First-principles data

compound	symmetry	system	experiment	functional	remark	result
V3ZrO9	No. 2	-	-	r2SCAN+U	-	bulk modulus K 39 GPa
Ir2Mo(001) surface	No. 63	slab: large	-	r²SCAN	-	r2SCAN-calculated adsorption energy E_ads for H2O -0.90 eV; r2SCAN-calculated adsorption energy E_ads for NH3 -1.32 eV; ΔE_ad(H2O) − ΔE_ad(NH3) from DFT with r²SCAN 0.421 eV
FeHfGe	No. 189	-	-	r²SCAN	-	V/N 15.5 Å³/atom
Ni2Si	No. 62	-	-	r²SCAN	-	lowest antisite pair formation energy 2.48 eV
Al6Fe	No. 63	-	-	r²SCAN	-	v_F (rms) 4.17 10⁵ m/s
WMnYKO6	No. 4	-	-	r2SCAN+U	-	mass per unit volume 6.11 g/cc; formation energy with respect to competing phases 12 meV/atom
cubic UN	-	-	bulk modulus 203 GPa	PBEsol	-	bulk modulus K 241 GPa
Ba2Nb5O9	P4/mmm	interstitial Br	-	r²SCAN	with one O atom pushed out of its site, with the framework broken	E_b of one added Br atom -2.72 eV
Lu2ZrO5	C2/c	(10-1) surface	-	r²SCAN	-	γ_surf 1.28 J/m2
InScS3	No. 36	-	-	HSE06	-	theoretical bandgap energy 2.79 eV
TaSn3Hf12O32	No. 5	-	-	r²SCAN	-	enthalpy of formation -3.34 eV per atom
wurtzite-stannite ZnAg2GeS4	-	-	-	r2SCAN+rVV10	-	net magnetic moment μ 0.00 μB/atom
ZnBaO2	No. 63	-	-	r²SCAN	without LO-TO splitting	maximum zone-center phonon frequency (no LO-TO splitting) 644 cm⁻¹
TbCsS2	No. 194	-	-	HSE06	4f levels left out	theoretical bandgap energy 3.10 eV
AlGaZnO4	No. 95	-	-	r²SCAN	-	net magnetic moment μ 0.00 μB/atom
CdMgSi2P4(101) surface	No. 82	-	-	r2SCAN+rVV10	-	γ_surf 1.16 J/m2